Task: estimate the r²SCAN+rVV10 result for one Cs atom on free-standing monolayer 1H-WS2 with two neighbouring S vacancies in the upper face (where it lands from above) (remark: this method missed its lab check).
Answer: atom height above the monolayer mid-plane 3.72 Å

Q: What does r²SCAN+rVV10 give for Pb/1T-HfSe$_{2}$ monolayer with one upper-face Se monovacancy (one Pb atom, no substrate) (transition state for permeation through the layer)?
A: The atom height above the monolayer mid-plane is -1.13 Å, the Bader charge of Pb is 0.03 e, the shortest lead–selenium distance is 2.58 Å, the shortest lead–hafnium distance is 2.74 Å and the energy cost of deforming the sheet is 3.71 eV.